Relaxed structures from a DFT study of the Se vacancy at the Zn core of the 30° Shockley partial in ZnSe (F-43m)

They can include metastable forms and reference structures, such as a clean host or a free molecule. Learned potentials proposed many of the starting structures, and made any amorphous part.

The defect in the dipole's cell (Se287Zn288), relaxed in r2SCAN:
575
Lattice="21.4935 -19.6491 0.9503 20.2659 19.6491 -1.1305 0 0 16.0278" pbc="T T T"
Se 11.008 9.375 -0.545
Zn 27.229 10.272 -0.521
Se 27.234 12.696 -0.479
Se 15.691 6.109 -0.383
Se 22.658 6.134 -0.36
Zn 18.002 6.921 -0.35
Zn 24.947 6.976 -0.425
Se 17.99 9.38 -0.378
Se 24.934 9.416 -0.431
Zn 13.331 10.175 -0.438
Zn 20.303 10.203 -0.375
Se 13.355 12.655 -0.428
Zn 15.688 13.442 -0.36
Zn 22.634 13.495 -0.381
Zn 22.717 3.687 -0.292
Se 20.317 12.658 -0.349
Se 22.671 15.944 -0.309
Zn 18.088 16.743 -0.264
Zn 13.691 0.392 -0.039
Se 16.159 -3.69 0.141
Zn 18.446 -2.863 0.073
Zn 25.429 -2.878 0.099
Se 30.174 -3.658 0.209
Se 13.917 -6.964 0.332
Zn 30.178 -6.153 0.308
Zn 11.543 -2.861 0.289
Zn 9.287 -6.143 0.548
Zn 32.52 -3.015 0.549
Se 9.271 -3.729 0.618
Se 37.242 -3.733 0.664
Zn 4.729 -2.851 0.754
Se 32.701 -0.501 0.804
Se 39.7 -0.434 0.816
Zn 37.421 0.368 0.84
Zn 32.839 3.938 0.772
Se 4.814 -0.402 0.861
Zn 2.555 0.429 0.963
Se 37.615 2.848 1.024
Zn 9.393 0.281 1.052
Zn 5.132 3.679 1.196
Se 33.086 6.218 1.319
Se 9.818 2.762 1.364
Zn 7.526 6.899 1.395
Zn 28.383 7.05 1.442
Zn 30.714 0.627 1.461
Se 30.786 3.001 1.527
Se 12.166 6.045 1.53
Se 28.4 9.467 1.47
Zn 26.084 13.514 1.541
Zn 12.174 3.536 1.585
Zn 26.144 3.724 1.645
Se 26.118 6.161 1.575
Zn 14.481 6.879 1.607
Zn 21.49 6.941 1.648
Se 14.495 9.358 1.571
Se 21.467 9.392 1.626
Zn 16.814 10.175 1.623
Zn 23.773 10.225 1.584
Se 16.842 12.643 1.645
Se 23.775 12.668 1.614
Se 16.954 2.849 1.716
Se 23.882 2.859 1.718
Zn 19.252 3.665 1.735
Se 19.187 6.119 1.659
Zn 19.165 13.467 1.659
Se 19.216 15.929 1.733
Zn 21.545 16.772 1.706
Se 21.749 -0.424 1.9
Se 28.662 -0.428 1.859
Zn 17.143 0.399 1.904
Zn 24.02 0.412 1.862
Se 14.876 -0.426 1.965
Se 24.257 -16.765 2.114
Zn 19.704 -15.938 2.115
Se 19.621 -3.683 2.087
Se 26.629 -3.676 2.132
Zn 14.97 -2.866 2.134
Zn 21.922 -2.87 2.069
Se 19.708 -13.488 2.213
Se 26.664 -13.502 2.223
Zn 22.046 -12.663 2.189
Se 22.046 -10.211 2.208
Zn 17.419 -9.376 2.243
Zn 24.373 -9.403 2.222
Se 17.381 -6.943 2.226
Se 24.353 -6.943 2.184
Zn 19.689 -6.126 2.173
Zn 26.676 -6.147 2.23
Zn 28.956 -2.908 2.187
Zn 15.148 -12.619 2.254
Se 29.022 -10.262 2.309
Se 15.103 -10.204 2.332
Se 31.353 -6.955 2.339
Zn 12.746 -6.131 2.337
Se 12.702 -3.716 2.286
Zn 31.343 -9.445 2.395
Zn 10.447 -9.379 2.493
Se 10.444 -6.962 2.536
Zn 33.685 -6.185 2.522
Se 33.721 -3.677 2.602
Zn 8.134 -2.821 2.632
Se 5.83 -3.708 2.741
Zn 36.107 -2.943 2.671
Zn 40.868 0.415 2.829
Se 36.244 -0.42 2.851
Zn 33.878 -0.325 2.915
Zn 6.021 0.371 2.871
Se 8.228 -0.463 2.982
Se 1.382 -0.414 2.952
Zn 37.022 3.919 3.057
Se 6.266 2.843 3.198
Zn 31.841 7.034 3.33
Zn 8.669 3.506 3.382
Se 8.674 6.034 3.402
Se 29.545 6.275 3.448
Zn 29.506 3.884 3.524
Zn 10.991 6.876 3.511
Se 11.004 9.367 3.462
Zn 27.231 10.264 3.495
Se 27.235 12.69 3.529
Se 13.433 2.8 3.627
Se 27.31 2.888 3.634
Se 15.689 6.102 3.619
Zn 24.957 6.967 3.6
Se 17.989 9.379 3.628
Se 24.937 9.408 3.581
Zn 13.327 10.173 3.563
Zn 20.303 10.203 3.632
Se 13.355 12.653 3.572
Zn 15.684 13.452 3.647
Zn 22.633 13.495 3.627
Zn 15.728 3.636 3.694
Zn 22.729 3.678 3.732
Se 22.665 6.127 3.652
Zn 18 6.918 3.655
Se 20.316 12.659 3.658
Se 22.669 15.945 3.698
Zn 18.076 16.75 3.742
Zn 27.412 0.447 3.814
Se 20.439 2.852 3.751
Se 11.442 -0.511 3.856
Se 18.316 -0.418 3.926
Se 25.164 -0.429 3.872
Zn 20.599 0.404 3.905
Zn 13.65 0.327 3.973
Se 20.765 -16.775 4.141
Zn 23.117 -15.945 4.119
Se 16.15 -3.685 4.146
Se 23.105 -3.686 4.087
Zn 18.44 -2.863 4.082
Zn 25.415 -2.876 4.117
Se 23.175 -13.488 4.191
Zn 25.516 -12.681 4.219
Zn 18.608 -12.613 4.226
Se 18.573 -10.189 4.249
Se 25.53 -10.217 4.231
Zn 20.9 -9.386 4.214
Se 20.859 -6.942 4.181
Se 27.863 -6.945 4.245
Zn 16.209 -6.12 4.232
Zn 23.175 -6.137 4.18
Se 30.199 -3.632 4.227
Se 16.246 -13.424 4.295
Zn 13.937 -9.383 4.348
Zn 27.865 -9.42 4.295
Se 13.912 -6.961 4.336
Zn 30.186 -6.122 4.325
Zn 11.562 -2.842 4.328
Se 11.625 -10.2 4.478
Zn 9.282 -6.127 4.56
Se 9.271 -3.721 4.616
Zn 32.523 -2.845 4.639
Se 37.233 -3.724 4.68
Zn 4.727 -2.852 4.764
Se 39.689 -0.428 4.813
Se 4.807 -0.403 4.88
Se 32.619 -0.357 4.921
Zn 37.408 0.377 4.902
Zn 2.546 0.425 4.97
Se 37.543 2.851 5.097
Zn 5.118 3.683 5.186
Se 33.054 6.271 5.315
Se 9.899 2.767 5.436
Se 30.632 2.988 5.441
Zn 7.518 6.914 5.371
Se 12.185 6.088 5.535
Zn 28.391 7.041 5.507
Se 28.401 9.462 5.488
Zn 26.091 13.518 5.547
Zn 12.207 3.606 5.582
Se 26.128 6.141 5.595
Zn 14.502 6.899 5.61
Se 14.501 9.371 5.573
Se 21.47 9.393 5.633
Zn 16.819 10.184 5.627
Zn 23.776 10.228 5.593
Se 16.841 12.65 5.649
Se 23.78 12.673 5.62
Se 16.951 2.85 5.719
Se 23.903 2.852 5.739
Zn 19.25 3.665 5.742
Zn 26.183 3.692 5.685
Se 19.187 6.12 5.665
Zn 21.491 6.941 5.656
Zn 19.163 13.473 5.664
Se 19.21 15.933 5.737
Zn 21.538 16.773 5.712
Se 28.517 -0.461 5.767
Zn 10.274 0.28 5.765
Zn 32.699 4.002 5.832
Se 21.77 -0.421 5.922
Zn 17.144 0.402 5.918
Zn 24.057 0.402 5.902
Se 14.878 -0.429 5.983
Se 24.247 -16.767 6.117
Se 19.62 -3.682 6.094
Se 26.606 -3.704 6.137
Zn 21.921 -2.869 6.079
Zn 19.654 -15.949 6.167
Se 19.699 -13.496 6.221
Se 26.659 -13.499 6.224
Zn 22.037 -12.672 6.2
Se 22.04 -10.22 6.218
Zn 24.368 -9.413 6.232
Se 24.344 -6.957 6.191
Se 17.38 -6.942 6.234
Zn 26.665 -6.16 6.238
Zn 19.689 -6.126 6.183
Zn 14.98 -2.865 6.154
Zn 28.915 -2.859 6.162
Se 29.019 -10.253 6.308
Se 15.102 -10.202 6.342
Zn 17.417 -9.376 6.266
Se 31.352 -6.954 6.347
Se 12.714 -3.729 6.304
Zn 30.62 0.633 6.312
Zn 15.132 -12.622 6.369
Zn 31.341 -9.441 6.401
Zn 12.749 -6.145 6.354
Zn 10.447 -9.383 6.503
Se 10.445 -6.965 6.539
Zn 33.683 -6.179 6.52
Se 33.736 -3.704 6.594
Se 5.844 -3.698 6.748
Zn 8.164 -2.854 6.651
Zn 36.078 -2.902 6.689
Zn 40.858 0.407 6.835
Se 8.214 -0.436 6.906
Se 36.236 -0.431 6.867
Zn 33.911 0.323 6.947
Zn 5.985 0.444 6.876
Se 1.374 -0.415 6.957
Zn 36.426 3.743 7.127
Se 6.276 2.885 7.193
Se 34.147 2.822 7.262
Zn 8.676 3.623 7.367
Se 8.667 6.103 7.396
Zn 31.867 7.075 7.375
Zn 29.573 3.802 7.541
Se 29.578 6.236 7.478
Zn 11.002 6.886 7.524
Se 11.008 9.374 7.469
Zn 27.234 10.266 7.509
Se 27.236 12.692 7.539
Se 13.445 2.83 7.632
Se 15.692 6.109 7.627
Zn 24.961 6.964 7.605
Se 17.99 9.382 7.633
Se 24.94 9.407 7.588
Zn 13.331 10.174 7.569
Zn 20.303 10.205 7.637
Se 13.356 12.648 7.574
Zn 22.632 13.496 7.632
Se 27.346 2.84 7.671
Zn 15.749 3.647 7.707
Zn 22.733 3.677 7.736
Se 22.667 6.128 7.66
Zn 18.004 6.922 7.662
Se 20.315 12.66 7.662
Zn 15.681 13.456 7.652
Se 22.668 15.945 7.701
Se 20.441 2.854 7.757
Zn 18.071 16.752 7.751
Se 11.45 -0.463 7.935
Se 18.324 -0.417 7.934
Se 25.22 -0.426 7.923
Zn 20.605 0.406 7.914
Zn 27.527 0.359 7.861
Zn 13.692 0.392 7.975
Se 20.77 -16.783 8.147
Zn 23.115 -15.945 8.125
Se 23.105 -3.687 8.095
Zn 18.448 -2.861 8.092
Zn 25.414 -2.872 8.116
Se 23.177 -13.488 8.199
Zn 18.581 -12.654 8.241
Zn 25.52 -12.682 8.229
Se 25.534 -10.217 8.239
Zn 20.888 -9.394 8.222
Se 20.857 -6.947 8.189
Zn 16.215 -6.121 8.243
Zn 23.173 -6.138 8.186
Se 16.16 -3.688 8.158
Se 30.214 -3.597 8.209
Se 16.254 -13.482 8.326
Se 18.568 -10.214 8.258
Zn 27.87 -9.423 8.306
Se 13.919 -6.96 8.349
Se 27.871 -6.944 8.251
Zn 30.186 -6.086 8.321
Zn 11.544 -2.861 8.303
Zn 13.942 -9.381 8.366
Se 11.621 -10.168 8.5
Zn 9.288 -6.143 8.565
Se 9.272 -3.73 8.632
Zn 32.581 -2.895 8.616
Zn 30.804 0.632 8.638
Se 37.232 -3.725 8.681
Zn 4.726 -2.852 8.767
Se 39.699 -0.432 8.827
Se 4.808 -0.403 8.87
Zn 37.417 0.396 8.886
Se 32.952 -0.49 9.039
Zn 2.546 0.427 8.969
Zn 9.393 0.28 9.065
Se 37.58 2.857 9.075
Zn 5.128 3.678 9.206
Zn 33.027 3.762 9.299
Se 33.069 6.197 9.312
Se 9.817 2.76 9.376
Zn 7.524 6.899 9.408
Se 30.76 2.979 9.504
Se 12.165 6.042 9.542
Zn 28.407 7.031 9.493
Se 28.403 9.457 9.499
Zn 12.173 3.535 9.597
Se 26.135 6.143 9.6
Zn 14.48 6.876 9.618
Se 14.495 9.353 9.579
Se 21.468 9.392 9.638
Zn 16.812 10.175 9.632
Zn 23.775 10.224 9.597
Se 23.774 12.667 9.626
Zn 26.084 13.512 9.557
Se 16.956 2.851 9.73
Se 23.905 2.856 9.748
Zn 19.254 3.666 9.748
Zn 26.186 3.693 9.652
Se 19.188 6.121 9.672
Zn 21.492 6.941 9.661
Se 16.84 12.642 9.652
Zn 19.161 13.469 9.67
Se 19.214 15.929 9.742
Zn 21.542 16.772 9.718
Se 21.773 -0.42 9.933
Se 28.812 -0.356 9.878
Zn 17.143 0.401 9.919
Zn 24.056 0.406 9.901
Se 14.876 -0.424 9.98
Se 24.253 -16.767 10.12
Se 19.624 -3.681 10.104
Se 26.646 -3.666 10.132
Zn 21.925 -2.868 10.085
Zn 28.952 -2.79 10.139
Zn 19.637 -15.944 10.156
Se 19.71 -13.494 10.23
Se 26.663 -13.503 10.235
Zn 22.038 -12.666 10.206
Se 22.047 -10.212 10.223
Zn 24.373 -9.399 10.235
Se 17.384 -6.945 10.243
Se 24.36 -6.94 10.196
Zn 19.69 -6.126 10.19
Zn 26.682 -6.13 10.233
Zn 14.971 -2.864 10.15
Zn 15.106 -12.63 10.339
Se 29.02 -10.263 10.323
Zn 17.417 -9.381 10.269
Se 31.35 -6.955 10.343
Se 12.702 -3.713 10.301
Se 15.105 -10.205 10.353
Zn 31.338 -9.44 10.404
Zn 12.746 -6.128 10.354
Zn 10.445 -9.373 10.526
Zn 33.691 -6.211 10.533
Se 10.443 -6.956 10.556
Se 33.753 -3.747 10.615
Zn 8.133 -2.823 10.645
Zn 36.088 -2.921 10.698
Se 5.828 -3.709 10.754
Zn 40.871 0.412 10.837
Se 36.321 -0.456 10.91
Zn 6.017 0.37 10.88
Se 8.225 -0.464 10.993
Se 1.388 -0.416 10.964
Zn 34.069 0.42 10.982
Zn 36.487 3.715 11.099
Se 6.265 2.842 11.208
Se 34.188 2.866 11.239
Zn 31.897 7.017 11.326
Zn 8.668 3.504 11.393
Se 8.672 6.031 11.414
Zn 29.584 3.806 11.462
Se 29.589 6.228 11.482
Zn 10.989 6.872 11.522
Se 11.003 9.361 11.47
Zn 27.235 10.26 11.514
Se 27.235 12.687 11.547
Se 13.431 2.8 11.64
Se 15.686 6.103 11.633
Zn 24.964 6.965 11.602
Se 17.987 9.379 11.639
Se 24.938 9.408 11.595
Zn 13.33 10.153 11.578
Zn 20.3 10.204 11.642
Se 13.364 12.625 11.587
Zn 22.631 13.495 11.638
Se 27.352 2.882 11.673
Zn 15.725 3.637 11.706
Zn 22.732 3.682 11.738
Se 22.668 6.131 11.667
Zn 17.997 6.919 11.665
Se 20.314 12.659 11.668
Zn 15.687 13.439 11.66
Se 22.669 15.944 11.709
Zn 27.522 0.433 11.786
Se 20.441 2.856 11.765
Zn 18.084 16.743 11.758
Se 11.437 -0.51 11.869
Se 18.318 -0.415 11.941
Se 25.253 -0.418 11.914
Zn 20.6 0.408 11.918
Zn 13.646 0.328 11.985
Se 20.775 -16.779 12.142
Zn 23.115 -15.946 12.126
Se 23.121 -3.678 12.1
Zn 18.442 -2.861 12.097
Zn 25.434 -2.871 12.107
Se 23.18 -13.488 12.203
Zn 18.575 -12.655 12.238
Zn 25.517 -12.678 12.232
Se 25.532 -10.213 12.244
Zn 20.892 -9.391 12.226
Se 20.865 -6.943 12.195
Zn 16.211 -6.119 12.246
Zn 23.181 -6.132 12.189
Se 16.152 -3.684 12.161
Se 30.199 -3.622 12.209
Se 16.258 -13.493 12.309
Se 18.574 -10.212 12.263
Zn 27.865 -9.415 12.307
Se 27.866 -6.938 12.254
Zn 30.188 -6.115 12.323
Zn 11.559 -2.84 12.342
Zn 13.935 -9.38 12.361
Se 13.913 -6.956 12.351
Se 11.628 -10.207 12.499
Zn 9.281 -6.126 12.578
Se 9.269 -3.72 12.632
Zn 32.544 -2.949 12.588
Se 37.245 -3.742 12.692
Zn 4.727 -2.852 12.776
Se 39.735 -0.44 12.847
Se 4.81 -0.403 12.894
Se 32.779 -0.448 12.916
Zn 37.471 0.401 12.898
Zn 2.549 0.425 12.981
Se 37.611 2.859 13.089
Zn 5.121 3.683 13.197
Zn 33.085 3.771 13.215
Se 33.071 6.194 13.32
Zn 30.733 0.652 13.367
Se 9.897 2.767 13.45
Zn 7.518 6.911 13.383
Se 30.768 3.019 13.494
Se 12.184 6.087 13.549
Zn 28.414 7.021 13.489
Se 28.407 9.446 13.505
Zn 12.205 3.605 13.596
Se 26.136 6.154 13.609
Zn 14.501 6.895 13.627
Se 14.501 9.366 13.595
Se 21.465 9.397 13.644
Zn 16.82 10.177 13.642
Zn 23.772 10.231 13.6
Se 23.778 12.675 13.632
Zn 26.088 13.522 13.558
Se 16.946 2.851 13.731
Zn 19.243 3.669 13.749
Zn 26.178 3.713 13.655
Se 19.182 6.123 13.676
Zn 21.485 6.946 13.662
Se 16.845 12.642 13.665
Zn 19.167 13.466 13.68
Zn 21.547 16.77 13.727
Zn 10.273 0.28 13.78
Se 23.907 2.86 13.751
Se 19.22 15.925 13.754
Se 21.783 -0.416 13.93
Se 28.697 -0.419 13.881
Zn 17.137 0.403 13.927
Zn 24.067 0.412 13.891
Se 14.873 -0.429 13.995
Se 24.253 -16.767 14.125
Se 19.628 -3.679 14.106
Se 26.636 -3.674 14.144
Zn 21.93 -2.865 14.087
Zn 19.666 -15.939 14.155
Se 19.717 -13.49 14.23
Se 26.66 -13.499 14.236
Zn 22.045 -12.664 14.209
Se 22.048 -10.211 14.23
Zn 24.374 -9.401 14.243
Se 17.385 -6.944 14.245
Se 24.356 -6.941 14.204
Zn 19.692 -6.124 14.193
Zn 26.679 -6.145 14.244
Zn 14.978 -2.865 14.166
Zn 28.961 -2.895 14.167
Zn 15.113 -12.63 14.3
Se 29.018 -10.255 14.32
Zn 17.418 -9.38 14.266
Se 12.712 -3.729 14.318
Se 15.105 -10.205 14.351
Zn 31.342 -9.451 14.408
Se 31.351 -6.963 14.351
Zn 12.747 -6.145 14.366
Zn 10.451 -9.39 14.509
Zn 33.69 -6.215 14.527
Se 10.444 -6.971 14.555
Se 33.743 -3.734 14.593
Zn 8.163 -2.852 14.666
Zn 36.09 -2.939 14.69
Se 5.843 -3.695 14.761
Se 36.249 -0.453 14.871
Se 8.214 -0.435 14.922
Zn 5.985 0.445 14.89
Zn 33.99 0.386 14.9
Zn 40.884 0.409 14.854
Se 1.393 -0.419 14.98
Zn 36.516 3.758 15.07
Se 34.207 2.837 15.212
Se 6.276 2.886 15.208
Zn 31.902 7.043 15.323
Zn 8.676 3.624 15.381
Se 8.668 6.104 15.409
Zn 29.561 3.794 15.513
Se 29.602 6.212 15.49
Zn 11.003 6.885 15.539
Se 13.443 2.83 15.647
Se 27.342 2.882 15.683
Zn 15.747 3.647 15.722
Se 20.431 2.856 15.764
Se 11.45 -0.463 15.95
Se 18.316 -0.419 15.94
Se 25.233 -0.422 15.918
Zn 20.593 0.408 15.91
Zn 27.486 0.447 15.852
Se 20.798 -16.781 16.144
Zn 23.137 -15.942 16.137
Se 23.117 -3.679 16.108
Se 23.182 -13.486 16.212
Zn 25.523 -12.684 16.242
Zn 18.596 -12.645 16.235
Zn 20.894 -9.388 16.231
Se 20.863 -6.941 16.201
Zn 16.214 -6.124 16.249
Zn 23.179 -6.133 16.199
Se 16.264 -13.472 16.293
Se 18.573 -10.207 16.267
Se 25.531 -10.219 16.252
Zn 27.866 -9.436 16.319
Se 27.856 -6.956 16.266
Zn 13.942 -9.385 16.36
Se 11.628 -10.196 16.505
